Calculations on the aqueous conversion of [RuF4(OH)(H2O)]²⁻ (octahedral, doublet) to [RuF4(OH)]²⁻ (square pyramidal, quartet) (balanced by liquid water) with ωB97M-V/SMD//B3LYP-D4 with no outer waters (remark: not checked against measurements) yield a standard Gibbs energy change at 25 °C of 50.9 kJ/mol. Calculations on the aqueous conversion of [Mn(SO4)(H2O)5] (octahedral, sextet, ligand bound by 1 sulfuryl O) to [Mn(SO4)(H2O)4] (trigonal bipyramidal, sextet, ligand bound by 1 sulfuryl O) (balanced by liquid water; ligand, in any protonation state: sulfate) with LC-ωPBE-D3(BJ)/SMD//B3LYP-D4 with no outer waters (remark: not checked against measurements) yield a standard Gibbs energy change at 25 °C of 11.9 kJ/mol. With LC-ωPBE-D3(BJ)/SMD//B3LYP-D4 with no outer waters, we obtain for the aqueous conversion of [Ti(H2NSO3)(OH)3(H2O)2] (distorted octahedral, singlet, ligand bound by 1 amide N) to [Ti(H2NSO3)(OH)3(H2O)] (octahedral, singlet, ligand bound by 1 amide N and 1 sulfuryl O) (balanced by liquid water; ligand, in any protonation state: sulfamate) (remark: not checked against measurements) a standard Gibbs energy change at 25 °C of -12.0 kJ/mol. With ωB97M-V/SMD//B3LYP-D4 with 12 explicit outer waters and a learned potential's vibrations, we obtain for the aqueous conversion of [Sn(HPO4)(H2O)3] (seesaw, singlet, ligand bound by 1 phosphoryl O, protonated at phosphoryl O) to [Sn(H2PO4)(OH)(H2O)3] (square pyramidal, singlet, ligand bound by 1 phosphoryl O, protonated at phosphoryl O ×2) (balanced by liquid water; ligand, in any protonation state: phosphate) (remark: not checked against measurements; unsure by about 10 kJ/mol) a standard Gibbs energy change at 25 °C of 12.0 kJ/mol.